Calculated properties

α-alumina, Fe_i, charge +1, spin 3/2, about Ci symmetry, nucleus: Al with 6 O at 1.83 to 2.03 Å, 2.82 Å from the atom with the most spin, mean of 2 alike by r2SCAN on HSE06 geometries → ²⁷Al nuclear quadrupole coupling constant (NQCC) 1.82 MHz, integrated spin magnetization in the atom's Voronoi volume -0.001 electrons
anatase TiO2 with 4 interstitial H and 1 Ti vacancy in 8 formula units, lowest-energy configuration found, zero stress by DFT-PBEsol (remark: the same calculation in r2SCAN+rVV10 missed its lab check; these methods wrongly put other TiO2 phases below rutile) → energy relative to rutile -32.1 meV per formula unit
(Al, Sb) co-doped rutile TiO2 with 2 Al and 2 Sb on Ti sites in 8 formula units, lowest arrangement found, stress-free, space group Cmmm, the ideal rutile cell's axes a ≤ b by DFT-PBEsol (remark: not checked against measurements) → lattice constant a 4.585 Å, b lattice parameter 4.585 Å, cell length c 2.959 Å, unit-cell volume per formula unit (V/Z) 31.10 Å³, largest cell-angle deviation Δθ_max from 90° 0.1 deg
(101)[010] symmetrical tilt grain boundary in SnO2 with the rutile structure by DFT (r2SCAN) (remark: not checked against measurements) → GBE (grain boundary energy) 0.132 J m-2, GB excess volume per unit area -0.03 Å
gas-phase dissociation MoCl4(OMe) → MoCl4 + OCH3 by B2GP-PLYP-D3(BJ)//ωB97X-D3(BJ) (remark: not checked against measurements) → bond strength (BDE, 0 K) 2.48 eV
Cu (copper) [Fm-3m], substitutional Zr solute on the Cu site at a coherent (111) twin boundary by PBEsol on r2SCAN geometries (remark: not checked against measurements) → ΔE_seg (site adjacent to the fault plane, nearest position, negative = segregation favored) 0.005 eV, E_seg at the most stable site near the fault, negative for binding -0.022 eV
the reaction CH2CCH* → CH2CC* + H* on Al/Ir-terminated IrAl(110) by harmonic transition-state theory on r2SCAN+rVV10//rev-vdW-DF2 (remark: the same calculation in rev-vdW-DF2 missed its lab check on barriers; a much lower path may exist) → log10 of the forward rate constant in s⁻¹ at 200 °C -2.2, log10 of the forward rate constant in s⁻¹ at 300 °C 0.6, log10 of the forward rate constant in s⁻¹ at 400 °C 2.6, log10 of the reverse reaction rate per site in s⁻¹ at unit coverages and 300 °C 3.3
gaseous TeH(tBu), name: (tert-butyl)hydridotellurium by ωB97M-V without VV10//ωB97X-D3(BJ) (remark: not checked against measurements) → isotropic static electronic polarizability 14.0 Å³
SiH3Cl(a) → SiH3(a) + Cl(a) on NiSi(111)-Ni/Si by RPBE//rev-vdW-DF2 (remark: a lower path, on which other bonds change too, may exist) → energy of the activated complex relative to the reactant in the gas phase 0.79 eV
amorphous InGaZnO4 cooled from the melt at 270 K/ps, Zn atom (neighbours O at 2.01, 2.06, 2.07, 2.10 and 2.46 Å; nearest metal In at 3.05 Å; 1.76 Å from the defect) at an O vacancy (charge +1; the missing O was bonded to 2 In and 2 Zn; nearest metals Zn at 1.8 Å, In at 2.0 Å, Zn at 2.1 Å, In at 2.4 Å and Ga at 3.4 Å) by HSE06 on r2SCAN geometries (remark: a learned potential made the glass; it may ionize in a larger cell; this form is never the stable one in HSE06) → s-channel spin population in the atom's projector augmented-wave sphere 0.016 electrons, p component of the local spin magnetization in the PAW sphere 0.012 electrons, nd↑ − nd↓ in the atom's PAW sphere 0.009 electrons
AlCpI adsorbed on Al-terminated θ-CuAl2(001) by r2SCAN+rVV10//rev-vdW-DF2 (remark: the same calculation in rev-vdW-DF2 missed its lab check) → formation energy referenced to solid Al and gas-phase CH4, HI and H2 4.34 eV
amorphous SiO2 bearing 4.1 fluorine atoms per square nanometer, reaction SiMe3(NMe2) → SiMe3* + NMe2* (opening one of the surface's Si-O bonds; SiMe3(NMe2) = (dimethylamino)trimethylsilane), surface cell area 1.45 nm², p = 10 Pa by transition-state theory on rev-vdW-DF2//r2SCAN+rVV10 (remark: this method missed its lab check on sticking probabilities; an unconfirmed saddle; one patch of a glass that a learned potential made; the slab has a lower form; with estimated vibrations) → log10(net TOF / s⁻¹) at 150 °C, without competing reactions -10.2, log10(net TOF / s⁻¹) at 250 °C, without competing reactions -8.9, log10(net TOF / s⁻¹) at 350 °C, without competing reactions -8.0, log10(net TOF / s⁻¹) at 450 °C, without competing reactions -8.0